formula  case  theory  remark  result
amorphous HfO₂ with 6.7 OH/nm²  reaction C11H19O2* + H2O → Hthd + OH* at a full inhibitor layer of 2,2,6,6-tetramethyl-3,5-heptanedione (enol) (bound by Hthd + OH* → C11H19O2* + H2O; 1.7 per nm²), 1.19 nm² cell  HSE06-D3(BJ)//r²SCAN+rVV10  r2SCAN+rVV10 missed its lab check on layers' densities and losses; one patch of a glass that a learned potential made  energy of the adsorbed products relative to the separated reactants 0.84 eV; overall reaction energy, separated reactants to separated products 1.14 eV; E_des of the gaseous product 0.29 eV
clean (100)-oriented TiN surface  reaction Ru(EtCp)(NC4H4) → C11H12NRu* + H* (by C-H scission, on the surface's metal atoms; Ru(EtCp)(NC4H4) = (ethylcyclopentadienyl)(pyrrolyl)ruthenium) at a full inhibitor layer of aniline (bound by aniline → C6H6N* + ½ H2; 4.5 per nm²), less one molecule per cell,, 1.78 nm² cell  optB88-vdW//r²SCAN+rVV10  not checked against measurements  saddle-point energy relative to the isolated reactants 0.30 eV; energy barrier with respect to the adsorbed state 1.06 eV; change in transition-state energy due to the inhibitor (inhibited − uninhibited, most favorable site on each) 0.88 eV
pristine W(110)  reaction MoCl5 → MoCl4* + Cl* at a full inhibitor layer of phenylphosphonic acid (bound by PhPO3H2 → PC6H6O3* + ½ H2; 2.0 per nm²), 1.48 nm² cell  optB88-vdW//r²SCAN+rVV10  not checked against measurements  energy of the adsorbed products relative to the separated reactants -1.96 eV
pristine Cu(111)  reaction C4H7O2* → C3H7* + CO2 at a full inhibitor layer of butanoic acid (bound by nPrCOOH → C4H7O2* + ½ H2; 6.1 per nm²), 1.48 nm² cell  optB88-vdW//r²SCAN+rVV10  r2SCAN+rVV10 missed its lab check on layers' densities and losses; the gaseous product is hardly bound there  ΔE_rxn to the adsorbed products 2.42 eV
bare Ru(0001)  reaction Hf(NMe2)4 → C8H23HfN4* + H* (by C-H scission; Hf(NMe2)4 = tetrakis(dimethylamido)hafnium) at a full inhibitor layer of butyltrihydroxysilane (bound by Si(nBu)(OH)3 → SiC4H11O3* + ½ H2; 5.1 per nm²), 1.57 nm² cell, gas at 10 Pa  transition-state theory on r²SCAN+rVV10  not checked against measurements; from a constrained structure, not a true saddle; with estimated vibrations  log10 A (s⁻¹), reaction from the adsorbed state, 250 °C 8.6; log10 k_fwd (k_fwd in s⁻¹, adsorbed reactant) at 250 °C -51.3
(101) face of α-cristobalite (SiO₂) bearing 4.9 silicon–hydrogen bonds per square nanometer  reaction Si-H* + HfCp(NMe2)3 → Si-NMe2* + HfH(C5H5)(NMe2)2 (HfCp(NMe2)3 = (cyclopentadienyl)tris(dimethylamido)hafnium), 1.63 nm² cell, gas at 10 Pa  transition-state theory on rev-vdW-DF2//r²SCAN+rVV10  this method missed its lab check on sticking probabilities  Arrhenius activation energy of the reaction from the adsorbed state at 250 °C 0.84 eV; log10 k_fwd (k_fwd in s⁻¹, adsorbed reactant) at 250 °C 2.5; log10(k_rev/s⁻¹) at 250 °C 11.3; log10 of the probability of reaction per gas-surface collision at 250 °C -12.1